DFT results

Within rev-vdW-DF2, the band of the Si-P stretch of PH2 bonded to Si (mixed with the motion of the slab's own bonds; one mode per cell) at the reacting site after the step PH3(g) → PH2* + H* (at the two atoms of one dimer (bare Si and bare Si)) on clean Si0.25Ge0.75(001)-2×1 slab (supercell cross-section 2.5 nm²) (remark: the product may have lower forms) is found to have a harmonic normal-mode frequency of 441 1/cm.